## orthorhombic SrCaMgAsSb (Cmc21)
DFT-HSE06 results
calculated energy band gap: 1.58 eV

## BaAg2Al, (11-20)-oriented slab, roughly 11 angstroms thick, using the ordered phase's crystallographic axes
DFT-PBEsol results
D(E) averaged from about 0.2 eV below to about 0.2 eV above EF: 0.776 states/eV per atom